Compound; Symmetry; Case; Functional; Remark; Result
TiMoN; I-4m2, No. 119; -; PET-MAD-S 1.6 (machine-learned potential); -; "G_Hill 112.9 GPa; Hill-averaged Young's modulus 292.1 GPa; single-crystal elastic constant C11 485.8 GPa; single-crystal elastic constant C12 139.1 GPa; single-crystal elastic constant C13 175.1 GPa; single-crystal elastic constant C33 256.8 GPa"
RuSi2; Fm-3m, No. 225; on the lattice of NiSi2; PET-OMat-S (machine-learned potential); without LO-TO splitting; ω_max(Γ) 369 cm-1
GeBi2Sb2Se7; P3m1; -; HSEsol; doubtful: the step to a band edge, which was taken from another method's bands, may not hold here; calculated energy gap 0.4 eV
ZrMnAuIn; P4mm; +1% biaxial strain in the (110) plane; PBE; -; magnetization M 0.7 μ_B/atom